First-principles data

| Formula | System | Functional | Remark | Excess s-electron population in the atomic sphere over that of the same atom in the absence of the defect |
|---|---|---|---|---|
| amorphous InGaZnO4 | In atom (with a share of the trapped electrons; neighbours O at 2.16, 2.23, 2.32 and 2.39 Å; nearest metal Ga at 3.30 Å; 3.45 Å from the defect) at interstitial H (charge -1; as a hydroxyl; nearest metals Ga at 2.4 Å, Ga at 2.5 Å, Ga at 2.7 Å, In at 2.8 Å and Ga at 2.9 Å) | DFT (r2SCAN) | a learned potential made the glass; it may ionize in a larger cell; metals trap two of the electrons, and in HSE06 such forms are almost never as stable as charge +1 | 0.25 |